Computed values

Compound & Case & Functional & Remark & Result \\
\hline
4H-SiC & P_C–Si_C, 4H polytype, charge +1, Cs symmetry, atom: the defect's Si, with 4 Si as neighbours & DFT (r2SCAN) & - & largest eigenvalue of the on-site force-constant matrix (all other atoms held fixed) 30.3 eV/Å²; self-force constant along the middle principal axis with the rest of the lattice frozen 28.1 eV/Å²; minimum principal value of the onsite force-constant tensor Φ_ii (all other atoms clamped) 25.2 eV/Å² \\
CHCO* dissociation into CH* and CO* on the Al/Ru-terminated RuAl(110) surface & - & harmonic transition-state theory on optB88-vdW//rev-vdW-DF2 & the same calculation in rev-vdW-DF2 missed its lab check on barriers & log10 k_f(200 °C) in s⁻¹ 9.5; log10 k_f(300 °C) in s⁻¹ 10.3; log10 k_f(400 °C) in s⁻¹ 10.8; lg(k_rev/s⁻¹) at 300 °C, site-normalised, unit coverages -2.2 \\
rearranged amorphous InGaZnO₄ with OH, then modified by replacing OH with Br (6.9 per nm²) & recoil ejection of ZnBr from the surface, kick along the outward normal to the group ZnBr as a whole with ligands that it shared with its neighbours, which has 2 Zn-O, 1 Zn-Br, 1 Br-In and 1 Br-Zn bonds to the surface and whose Zn lies 1.66 Å below the highest atom, 1.16 nm² cell at 0 K, one trajectory after a recoil of 4.775 eV & r2SCAN molecular dynamics & may be off, as the trajectory didn't conserve energy well; a learned potential made the glass & ΔE_pot at 23.04 fs 0.76 eV; ΔE_pot at 44.04 fs 1.55 eV; ΔE_pot at 74.04 fs 2.18 eV; ΔE_pot at 104.04 fs 2.41 eV; ΔE_pot at 140.04 fs 2.38 eV; ΔE_pot at 179.04 fs 2.54 eV \\
dissociation of adsorbed Ni(CH₂CHCH₂)₂ into adsorbed Ni(CH₂CHCH₂)(CH₂CHCH) and adsorbed H on Ni-terminated δ-Ni₂Si(100), axes ordered b < a < c, at a CH₂CHCH₂ precoverage of 2.9 nm⁻² & in-plane cell area 1.05 nm² & r2SCAN+rVV10//rev-vdW-DF2 & the same calculation in rev-vdW-DF2 missed its lab check on clean surfaces' barriers; the layer rearranges into a higher form than its reference, and a lower one may exist; it binds differently on the clean surface & ΔΔE_TS (covered − clean, each vs. gas phase) 2.28 eV \\